First-principles data

amorphous In-Ga-Zn-O (In:Ga:Zn = 1:4:1), Ga atom (bonded to 4 O; 2.82 Å from the defect) at an O vacancy holding two H (charge 0; as two H on metals; the missing O was bonded to 2 Ga and 1 Zn; nearest metals Ga at 1.8 Å, Ga at 2.4 Å, Zn at 2.6 Å, Ga at 3.0 Å and Ga at 3.6 Å)
functional: r2SCAN meta-GGA
remark: not checked against measurements; a learned potential made the glass; includes a lasting rearrangement of the glass; with the core hole its sign may differ
initial-state Ga 1s binding-energy shift (relative to its element's mean in the defect-free film): -0.20 eV
initial-state Ga 1s binding-energy shift (relative to the same atom without the defect): -0.12 eV